* CdSiSb2 (space group I-42d): r2SCAN with spin–orbit coupling (remark: The undoped crystal's own electrons and holes change the coefficient by 10 μV/K or more up to 10¹⁹ per cm³ at 900 K, and the second set's often at heavier doping and lower temperature too. Those values hang on the gap, and on giving electrons and holes the same relaxation time. r2SCAN usually makes a gap too narrow. HSE06 gives these bands a gap of 0.84 eV) n_i(300 K) 4.2e+13 cm^-3, n_i(600 K) 3.8e+16 cm^-3, n_i(900 K) 7.2e+17 cm^-3
* CuPt-ordered In0.5Ga0.5P (space group R3m): HSE06 with spin–orbit coupling n_i(900 K) 2.3e+15 cm^-3